Calculated properties

formula & symmetry & system & method & remark & CBM effective mass [m₀] \\
\hline
SrSiAs$_2$ & I$\bar{4}$2d, No. 122 & - & MS2 & - & 0.39 \\
ZrSnS4 & P21 & - & DFT-PBEsol & - & 0.85 \\
Zr2Pt2GaBi & I-42d & - & r2SCAN+rVV10 & - & 0.84 \\
Ba2CaF6 & Immm & - & DFT-PBEsol & - & 0.51 \\
PdSeO$_3$ & C2/m, No. 12 & nanosheet, layer count 2 & rVV10 & - & 1.09 \\
wolframite-type GaNbO$_4$ & - & - & HISS+SOC & - & 0.96 \\
MgCdSSe & Cm, No. 8 & - & DFT-PBEsol & - & 0.16 \\
monoclinic Bi1 Ge1 Sb1 Te4 & P2$_{1}$/m, no. 11 & - & rev-vdW-DF2 & - & 0.10 \\
Rb$_2$SrZn$_2$Se$_4$ & C2/m, No. 12 & - & DFT (LDA) & - & 0.19 \\
W3MoS8 & Pm & sheet, 1 layer & rev-vdW-DF2 & - & 0.41 \\
SnSe & P2$_1$/m, No. 11 & nanosheet, layer count 2 & DFT-HSE06 & doubtful: the cells may differ in a second way, such as a distortion that only some of them made, so their differences needn't come from the stated change & 0.17 \\
BaBi$_2$O$_4$ & R$\bar{3}$m, No. 166 & nanosheet, layer count 3 & r2SCAN+rVV10 & - & 1.47 \\
In$_2$Ga$_2$AlN$_5$ & C2, No. 5 & - & DFT-r2SCAN & - & 0.15 \\
Al3Ga2N3As2 & C2 & - & DFT (LDA) & - & 0.14 \\
Rb$_2$BaCd$_2$Se$_4$ & C2/m, No. 12 & - & AK13 & - & 0.63 \\
Ca$_4$H$_3$F$_5$ & Pm, No. 6 & - & SCAN & - & 1.36 \\